DFT results

the gas-phase reaction TiI4 + NH3 → TiI3(NH2) + HI by CCSD(T)//PBE0-D3(BJ) (remark: not checked against measurements; the barrier from the reactants' complex may be much higher) => enthalpy of activation at 298 K (one step, relative to separated reactants) 67.6 kJ/mol
reduced-density amorphous InGaZnO$_{4}$ (ρ = 5.24 g cm⁻³), O atom (bonded to 3 In and 1 Zn; 3.11 Å from the defect) at an O vacancy holding two H (charge 0; as two H on metals; the missing O was bonded to 2 Ga and 1 Zn; nearest metals Ga at 1.9 Å, Zn at 2.1 Å, Ga at 2.2 Å, In at 3.4 Å and Ga at 3.7 Å) by r²SCAN (remark: not checked against measurements; a learned potential made the glass; with the core hole its sign may differ) => initial-state O 1s core-level binding energy shift relative to the O average in the defect-free film -0.09 eV, initial-state contribution to the O 1s binding energy shift, referenced to the same atom with no defect present 0.04 eV
unsupported 5-cation-layer HfO$_{2}$ (111) slab cleaved from the cubic Fm-3m phase, 44 Å² surface cell, 2 H$_{2}$O added to each of the top and bottom faces by PBEsol on r²SCAN+rVV10 geometries (remark: the same calculation in r2SCAN+rVV10 missed its lab check; the film left that phase as it relaxed, and what it became depends on the search; the bare film was held to its symmetry) => reaction energy per H$_{2}$O taken up by the bare film (negative if exothermic) -1.473 eV
Ni$_{2}$Si in Pnma, No. 62, interstitial C atom (C$_{i}$), most stable position, C coordination: 2 Si + 4 Ni by r²SCAN => Bader charge on C -1.90 e, volume of the C atom's Bader basin 9.8 Å³
single Ru adatom on Ru(0001) with 1/4 ML of adsorbed O by RPBE (remark: the same calculation in r2SCAN+rVV10 missed its lab check on metal adatoms; the adatom is metastable, as it's lower once it enters or rearranges the surface; the added element's arrangement is assumed) => atomic adsorption energy with respect to the isolated atom (negative means binding) -4.148 eV
Nb in Im-3m, free-standing 0.5 nm thick (100) film, 3 atomic layers by PBEsol on rescaled r²SCAN geometries (remark: this method missed its lab check on elements' work functions) => work function 3.76 eV
gaseous HfOCl2, name: dichlorooxohafnium by ωB97X-D3(BJ) => zero-point energy 0.128 eV
Si$_{2}$H$_{6}$* + Cl* → SiH$_{3}$SiH$_{2}$* + HCl* on Ru/Si-terminated CsCl-type RuSi(110) by harmonic transition-state theory on RPBE//rev-vdW-DF2 (remark: a bond is so stretched that an adsorbate may be little more than its pieces) => log10 of the site-normalized backward rate constant in s⁻¹ at unit coverages, 300 °C 12.2
reaction ScCp3* + H* → ScCp2* + CpH* on Al/Sc-terminated Al3Sc(111) by harmonic transition-state theory on r²SCAN+rVV10//rev-vdW-DF2 (remark: the same calculation in rev-vdW-DF2 missed its lab check on barriers; only an estimate, as no saddle converged) => log10 of the forward rate coefficient in s⁻¹ per surface site at 200 °C, for unit coverages of the reactants -7.4, log10 of the forward rate coefficient in s⁻¹ per surface site at 300 °C, for unit coverages of the reactants -3.9, log10 of the forward rate coefficient in s⁻¹ per surface site at 400 °C, for unit coverages of the reactants -1.4, log10 of the site-normalized backward rate constant in s⁻¹ at unit coverages, 300 °C -2.4
an extra H atom in amorphous WSi2, mean over cells, at the highest saddle of the easiest endless path by r²SCAN (remark: a learned potential made the glass) => distance from H to the nearest host atom 1.79 Å, coordination number of H 3.3
ScCo2Si2 in I4/mmm by LAK (remark: not checked against measurements) => product of bulk resistivity and electron mean free path for current along a, with constant mean free path 18.2 ×10⁻¹⁶ Ω m², ρλ along the c axis at constant λ 10.5 ×10⁻¹⁶ Ω m², product of bulk resistivity and electron mean free path, averaged over current directions, with constant mean free path 14.7 ×10⁻¹⁶ Ω m²
isolated neutral B–Mn atom pair, unrestricted formalism, lowest electronic state obtained by scalar-relativistic r²SCAN => number of spin-up minus spin-down electrons with the atoms 0.8 Å apart 2, number of spin-up minus spin-down electrons with the atoms 1 Å apart 2, number of spin-up minus spin-down electrons with the atoms 1.1 Å apart 2, number of spin-up minus spin-down electrons with the atoms 1.2 Å apart 2
gas-phase reaction Ru(EtCp)Et(CO)2 → RuEt(CO)2 + EtCp by ωB97M(2)//PBE0-D3(BJ) (remark: not checked against measurements; far from the other functionals) => bond dissociation enthalpy at 298 K 413.4 kJ/mol
Heusler ScNi$_{2}$In, relaxed using the r2SCAN functional by PBEsol + Boltzmann transport with a constant relaxation time (remark: the same calculation in r2SCAN missed its lab check on Hall coefficients for a constant mean free path) => ordinary low-field Hall coefficient R$_{H}$ at 295 K (negative for electrons) 0.512 ×10⁻¹⁰ m³/C
HfReSi in P$\bar{6}$2m, No. 189, relaxed using the r2SCAN functional by HSE06 + Boltzmann transport with a constant mean free path (remark: the same calculation in r2SCAN missed its lab check; so anisotropic that a polycrystal's value can lie far from the mean) => ordinary R$_{H}$ at 295 K (H ∥ a, low-field limit, negative if electron-like) 12.9 ×10⁻¹⁰ m³/C, initial slope dρ_H/dB of the ordinary Hall resistivity at 295 K for B ∥ c (negative if electron-like) 18.3 ×10⁻¹⁰ m³/C, directional mean of the ordinary Hall coefficient for ω$_{cτ}$ ≪ 1 at 295 K (R$_{H}$ < 0 for electrons) 14.7 ×10⁻¹⁰ m³/C
gadolinium-doped ZrO$_{2}$ in the polar Pca2_1 phase, Gd on 12.5% of cation sites with compensating V_O on 3.12% of O sites, unstressed, one Zr$_{28}$Gd$_{4}$O$_{62}$ special quasi-random structure, single-domain, long axis labelled 1, positive 3 along the polarization relative to the fluorite parent phase by HSE06 (remark: not checked against measurements; a more distorted form of the stress-free polar phase is lower) => elastic constant C$_{44}$ 71 GPa, elastic constant C$_{55}$ 61 GPa, elastic constant C$_{66}$ 95 GPa
TiN (100), bare, reaction Ru(PhEt)(Et-chd) → Ru(PhEt)* + Et-chd* (Ru(PhEt)(Et-chd) = (1-ethyl-1,4-cyclohexadiene)(ethylbenzene)ruthenium) at a full inhibitor layer of ethanol (bound by EtOH → C2H5O* + ½ H2; 6.7 per nm²), less one molecule per cell,, surface cell area 1.78 nm², p = 10 Pa by transition-state theory on optB88-vdW//r²SCAN+rVV10 (remark: not checked against measurements; from a constrained structure, not a true saddle; its electronic state is in doubt; with estimated vibrations) => base-10 logarithm of the unimolecular rate constant from the adsorbed state in s⁻¹ at 250 °C -38.8
electron-induced cleavage of a free RuH(CO) molecule into neutral RuH, the CO⁺ fragment ion and 2 outgoing electrons by ωB97M-V//ωB97X-D3(BJ) (remark: not checked against measurements) => E$_{th}$ (thermochemical, 0 K) 16.18 eV
Zr at the fcc Cu Σ9 (221)[1$\bar{1}$0] symmetric tilt GB, replacing copper 0.5 Å from the grain-boundary plane, one solute atom for every 0.77 nm² by r²SCAN (remark: this method missed its lab check) => solute segregation energy, referenced to a substitutional site in bulk Cu (negative values favour segregation) 0.04 eV
model 3 of the SiO$_{2}$/Si(001) interface, O atom (bonded to 2 Si at 1.62 to 1.68 Å with an angle of 118°; 3.7 Å from the defect's centre; 0.5 Å into the Si from the interface) at a Si dangling bond (backed by three Si, a centre of the Pb family) with added F (charge 0; 0.5 Å into the Si from the interface) in a stack by HSE06 ΔSCF (remark: atoms' shifts narrowly missed their lab check; one small model of the interface; includes this model's interface dipole) => ΔBE(O 1s) vs. the interior mean of defect-free amorphous SiO$_{2}$ -1.61 eV
the aqueous oxidation of the Ge-Si bond of GeHF2-SiH3 (a cluster model of SiGe) by H2O2, 3 further explicit waters, etchant at 1 mol/L, an alternative to the lowest path found, multistep oxidation by LC-ωPBE-D3(BJ)/SMD//B3LYP-D4 (remark: this method missed its lab check; rough, as a constrained structure stands in for a saddle; ωB97M-V's barriers for Ge and SiGe are far above those from measured etch rates) => effective activation Gibbs energy at 25 °C (maximum rise above the lowest preceding minimum, reactants included) 131.1 kJ/mol
GaN (wurtzite), Li content 8.33% and Ta content 8.33% of cation sites, zero stress, one Ga$_{40}$Li$_{4}$Ta$_{4}$N$_{48}$ special quasirandom structure (SQS) by HSE06 (remark: not checked against measurements) => thickness coupling coefficient kt² 1.6 %
gallium-doped 3C-SiC (F-43m) with [Ga_C] = 7.6×10²⁰ cm⁻³ (1.56% of that sublattice), periodically doped with neutral impurities, r2SCAN cell parameters from before doping by r²SCAN (remark: not checked against measurements) => average linear lattice strain if the cell were allowed to relax 0.425 %, fractional lattice constant change divided by dopant number density 5.63 Å³, calculated strain-only band gap change ΔE$_{g}$ on doping 0.008 eV
alloy Cu$_{0.917}$Ag$_{0.083}$ with atoms randomly distributed on an fcc lattice by r²SCAN => cell parameter a 3.629 Å, mean first-neighbor Ag-Ag distance 2.698 Å, mean Ag-Cu bond distance 2.623 Å, mean first-neighbor Cu-Cu distance 2.556 Å